Simulation summary

Formula; Space group; Method; ρ [g/cc]; Energy relative to the most stable decomposition products [meV/atom]; Atomization energy per atom [eV/atom]; Total density of states (TDOS) at EF [per eV per atom]
SrCu2Ga; Fm-3m; r2SCAN meta-GGA; 6.27; 372; 3.01; 0.61